DFT results

1. Zr2Mo [Cmcm, orthorhombic]: r²SCAN C_abs/V of a small sphere in water (400–700 nm) 13 μm²/μm³, C_abs/V of a small sphere in water (700–1350 nm) 4.5 μm²/μm³
2. Ca2Pt3AuGe4 [P-4m2, tetragonal]: r²SCAN ρλ along the worst axis 53.8 ×10⁻¹⁶ Ω m²
3. Te2O3F2 [P-1, triclinic]: r²SCAN+rVV10 formation energy relative to the convex hull 0.0 meV atom⁻¹, atomisation energy per atom 3.76 eV per atom, density 5.71 g/cm^3, formation energy with SOC -1.549 eV per atom
4. TaV2Sn [P4/mmm, tetragonal]: r²SCAN+SOC V orbital magnetic moment (spin quantization axis along c) -0.066 Bohr magnetons, orbital contribution to the V magnetic moment with spins oriented along the a axis -0.055 Bohr magnetons
5. half-Heusler ErAuSn [F-43m]: r²SCAN me* 0.38 m₀
6. Sr7Pd4O15 [Pc, monoclinic]: r²SCAN hole effective mass along the c axis 2.9 m₀, effective hole mass mh along the reciprocal axis a* 34 m₀
7. V2CoPt8 [C2/m]: r²SCAN volume 14.6 Å^3/atom
8. KTl2MnCl6 [P-1, triclinic]: r²SCAN+U+rVV10 minimum manganese–chlorine bond distance d_min 2.29 Å, minimum potassium–chlorine bond distance d_min 3.00 Å, minimum thallium–chlorine bond distance d_min 3.03 Å
9. Sc3Ag3Au2 [P-62m]: r²SCAN elastic constant C11 160 GPa, elastic constant C12 75.0 GPa, elastic constant C13 71.7 GPa, elastic constant C33 117 GPa, elastic constant C44 41.4 GPa
10. AgCrHfS4 [Imma]: r²SCAN shifted to the HSE06 gap long-wavelength limit of the optical refractive index n∞ 2.87, ion-clamped dielectric constant 8.26, n(589 nm) 3.36, long-wavelength birefringence 0.046, birefringence at 589 nm 0.162, direct optical absorption onset E_onset at 1 μm⁻¹ 1.75 eV
11. Fr3Ag2F9 [P-3m1]: HSE06 max abs(m) in Ag atomic spheres 0.88 Bohr magnetons, max abs(m) in F atomic spheres 0.25 Bohr magnetons
12. Cs3GeTe3 [C2/c, monoclinic]: r²SCAN+rVV10 mean atoms-in-molecules (AIM) basin volume for Cs 40.6 Å3, mean atoms-in-molecules (AIM) basin volume for Ge 20.9 Å3, mean atoms-in-molecules (AIM) basin volume for Te 53.7 Å3